{"formula": "CdZnO2", "sg": "Pmn21, orthorhombic", "case": "(100) face, 5.1 Å film", "xc": "HSE06@PBE", "calculated band gap [eV]": 2.55}
{"formula": "SnGeSeTe", "sg": "Pm", "case": "neutral Se-on-Ge antisite (next to 1 Se and 2 Te), 32-atom cell, from the pure elements", "xc": "MACE-MPA-0 (machine-learned potential)", "remark": "doubtful: it includes the strain energy of another functional's geometry", "E_f [eV]": 0.99}
{"formula": "PtPd3Ni2Si3", "sg": "Amm2", "xc": "PBEsol", "density of states N(E) averaged over approximately EF ± 0.2 eV [states/eV per atom]": 0.217}
{"formula": "CdFe2O4", "sg": "I41/amd, tetragonal", "case": "Cr_Fe, 1 in 8", "xc": "LDA", "remark": "doubtful: the moment doesn't fit the electron count, so bands are partly filled on this k-mesh", "net spin magnetisation per cell [μ_B]": 2.282, "maximum site-projected spin moment [μ_B]": 3.669}
{"formula": "SrPd2Ge2", "sg": "I4/mmm", "case": "(100) surface, 8.7 Å film", "xc": "LDA", "remark": "doubtful: it includes the strain energy of another functional's geometry", "surface energy γ [J/m²]": 1.12}
{"formula": "In2GaAs3", "sg": "I-4m2, tetragonal", "case": "(100) face, 6.3 Å film", "xc": "optB88-vdW", "remark": "doubtful: it includes the strain energy of another functional's geometry", "surface energy γ [J/m²]": 0.65}
{"formula": "InAlGa2O6", "sg": "R3", "xc": "PBE+D3(BJ)", "remark": "doubtful: it includes the strain energy of another functional's geometry", "E_form [eV per atom]": -2.06}
{"formula": "Ba3Al3SiGe2", "sg": "R32, rhombohedral", "case": "(10-10) face, 6.6 Å film", "xc": "PBEsol", "workfunction [eV]": 2.81}
{"formula": "LiFeP", "sg": "P4/nmm, tetragonal", "case": "(100) face, 5.5 Å film", "xc": "r2SCAN", "remark": "doubtful: it includes the strain energy of another functional's geometry", "surface energy γ [J/m²]": 1.79}
{"formula": "CdI2-type FeBr2", "case": "Ag_Fe, 25% Ag", "xc": "vdW-DF", "density of states N(E) averaged over approximately EF ± 0.4 eV [states/eV per atom]": 0.783, "near-EF spin polarization [%]": -78.23, "net spin magnetisation per cell [μ_B]": 13, "maximum site-projected spin moment [μ_B]": 3.600}
{"formula": "GaAlAsSb", "sg": "P3m1, trigonal", "xc": "LDA", "calculated band gap [eV]": 0.33}
{"formula": "NiAs-type CrSb", "case": "(10-10) face, 13.5 Å film", "xc": "LDA", "mean nearest-neighbour distance [angstrom]": 2.642, "film thickness t from the outermost nuclear positions [angstrom]": 12.38, "minimum distance between any two atoms [angstrom]": 2.632}
{"formula": "Sc4AlInN6", "sg": "C2/m, monoclinic", "case": "neutral V_Sc (site 2 of 2), 48-atom cell", "xc": "r2SCAN", "calculated width of the largest electronic gap close to EF [eV]": 1.720, "calculated ε(lowest unoccupied) − ε(highest occupied) [eV]": 0.000}
{"formula": "L10 NiFe", "sg": "P4/mmm, tetragonal", "case": "(110) face, 10.5 Å film", "xc": "r2SCAN", "workfunction [eV]": 4.58}
{"formula": "SrRu2As2", "sg": "I4/mmm, tetragonal", "case": "(100) face, 8.3 Å film", "xc": "PBEsol", "density of states N(E) averaged over approximately EF ± 0.2 eV [states/eV per atom]": 0.830}
{"formula": "Ge4Si3C3", "sg": "Cm", "case": "As substituting for Ge (site 3 of 4), 1 in 12", "xc": "GFN1-xTB (tight binding)", "density of states N(E) averaged over approximately EF ± 0.4 eV [states/eV per atom]": 0.241}
{"formula": "Sr3Ca5", "sg": "I4/mmm, tetragonal", "xc": "r²SCAN+D3(BJ)", "polycrystalline shear wave velocity [km/s]": 1.958, "Debye temperature from elastic wave velocities [K]": 180.3}
{"formula": "Sn2GeSi", "sg": "R3m", "xc": "PBEsol", "density of states N(E) averaged over approximately EF ± 0.4 eV [states/eV per atom]": 0.054}
{"formula": "TaNbP2", "sg": "Cm, monoclinic", "case": "neutral H_i, 36-atom cell", "xc": "PBE", "density of states N(E) averaged over approximately EF ± 0.4 eV [states/eV per atom]": 0.221}
{"formula": "FeSbO4", "sg": "I41md, tetragonal", "xc": "PBE", "E_form [eV per atom]": -1.32}
{"formula": "W2MoSi6", "sg": "Immm, orthorhombic", "case": "As_Si (next to 1 Mo, 5 Si and 4 W), 1 in 18", "xc": "AM05", "remark": "doubtful: it includes the strain energy of another functional's geometry", "substitution energy [eV]": 1.33}
{"formula": "4H-SiC", "case": "(10-10) face, 10.7 Å film, hydrogen-capped", "xc": "PBE", "electron affinity [eV]": 2.42}
{"formula": "sinoite (Si2N2O)", "xc": "HSEsol", "calculated direct gap Eg,dir [eV]": 6.474}
{"formula": "ZrMoN2", "sg": "P3m1, trigonal", "case": "neutral V_N, under -0.5% of biaxial strain in the (0001) plane (on the ordered crystal's own axes), 36-atom cell", "xc": "LDA", "density of states N(E) averaged over approximately EF ± 0.4 eV [states/eV per atom]": 0.429}
{"formula": "W", "case": "(111) face, 4.6 Å film", "xc": "PBEsol", "remark": "doubtful", "density of states N(E) averaged over approximately EF ± 0.2 eV [states/eV per atom]": 0.587}
{"formula": "Nb3CN2", "sg": "P-6m2, hexagonal", "case": "neutral B_i, 24-atom cell", "xc": "PBE", "maximum host-atom displacement [angstrom]": 0.065}
{"formula": "W5Mo2", "sg": "I4/mmm, tetragonal", "xc": "SevenNet-l3i5 (machine-learned potential)", "E_form [eV per atom]": -0.02}
{"formula": "Ti5CN4", "sg": "C2/m, monoclinic", "case": "neutral V_Ti (next to 6 N), 30-atom cell, from the pure elements", "xc": "r2SCAN", "E_f [eV]": 3.45}
{"formula": "Rb2SnO2", "sg": "P212121", "case": "(100) surface, 11.8 Å film", "xc": "HSE06+D3(BJ)", "calculated direct gap Eg,dir [eV]": 2.652}
{"formula": "hcp Cu", "sg": "P63/mmc", "case": "(0001) surface, 10.3 Å film", "experiment": "bulk Cu (Fm-3m): band gap = 0 eV (a metal, no gap)", "xc": "WC", "calculated band gap [eV]": 0.00}
{"formula": "Ga2SeS", "sg": "P63mc, hexagonal", "case": "2D sheet, 1 layer", "xc": "LDA", "hole effective mass (harmonic mean over directions) [m_0]": 2.832}
{"formula": "Cd2Zn2SeTe3", "sg": "R3m, rhombohedral", "case": "S_Se, 1 in 4", "xc": "MACE-MPA-0 (machine-learned potential)", "substitution energy [eV]": 0.04}